DFT results

## Sr2TiNbO6 in #123, uniaxial [100] strain of +1%
PET-MAD-S 1.6 (machine-learned potential) results
cell volume per atom: 12.7 Å³ per atom

## TiSiO4 in #65
GGA-PBEsol results
bulk modulus K: 257 GPa

## Sn2STe in #6, under biaxial strain of -0.75% in the (010) plane
GGA-PBEsol results
elastic strain energy: 0.848 meV atom⁻¹
average in-plane normal stress (+ tensile, − compressive): -0.450 GPa

## Mg4As2S in P-6m2
revPBE+D3(BJ) results
formation enthalpy: -0.59 eV atom⁻¹

## Cd4SbB3O10 in #8, under biaxial strain of -1% in the (010) plane
LDA results
effective mass of electrons: 0.88 m0

## zinc-blende BeSe in F-43m, -2.4% uniaxial strain along [111]
GGA-PBEsol results
elastic strain energy: 5.199 meV atom⁻¹
uniaxial stress (+ tensile, − compressive): -3.896 GPa

## Hf2SiN4 in Fd-3m
rSCAN results
cell volume per atom: 11.5 Å³ per atom

## CdGeO3 in #167
GGA-PBEsol results
C13: 109.7 GPa
C33: 317.4 GPa
C44: 74.87 GPa
ν (Hill average): 0.297
longitudinal wave speed c_L in a polycrystal: 6.583 km s⁻¹
aggregate shear-wave velocity V_S: 3.539 km s⁻¹
lab value: CdGeO3 (garnet): transverse speed of sound 2.95 km/s (polycrystal, sample density 6.50 g/cm3); CdGeO3 (phase not stated): longitudinal speed of sound 4.78 km/s (polycrystal, complex structure, not garnet, bulk density 5.71 g/cm3)

## ScLaInAlO6 in #146
r²SCAN results
remark: doubtful
harmonic average of the effective mass of holes over crystal directions: 2.087 m0

## MoSTe, 2D sheet, biaxial strain ε_∥ = +2%
r²SCAN results
remark: doubtful
ionization potential: 4.46 eV

## InGaAlP3 in P3m1
GGA-PBEsol results
volumetric mass density: 3.844 g/cm³
mean distance to the closest neighbouring atom: 2.386 Å
lattice parameter along the a axis: 3.952 Å
unit cell dimension c: 9.723 Å
average P-site bond length (4 nearest neighbors): 2.425 Å

## Ti2HfCN2 in #156, under biaxial strain of -1.5% in the (11-20) plane
GGA-PBE results
DOS within ~0.2 eV of E_F: 0.348 states/eV per atom
elastic strain energy: 8.499 meV atom⁻¹
average in-plane normal stress (+ tensile, − compressive): -8.802 GPa

## NdFeCoGe2 in #119
GGA-PBEsol results
magnetic moment per atom: 0.68 μ_B/atom

## InAlSb2 in #115, uniaxial [100] strain of +1%
PBE+D3(BJ) results
calculated E_g^dir: 0.455 eV

## Nb3NiZn in #107, uniaxial [100] strain of +1.6%
LDA results
DOS within ~0.2 eV of E_F: 0.707 states/eV per atom

## K2Ag2SeTe in #99
r2SCAN+D3(BJ) results
cell volume per atom: 27.3 Å³ per atom